formula  symmetry  theory  formation energy from the elements [eV/atom]
Cr₂B  I4/mcm  rMS-RPBEl  -0.26
Pb₂HgI₂Cl₂  Cm  r²SCAN+rVV10+SOC  -0.87
Sc2TiN3  Immm  MACE-MPA-0 (machine-learned potential)  -1.90
CuGa3As2Te2  P-4m2  r²SCAN+rVV10  -0.36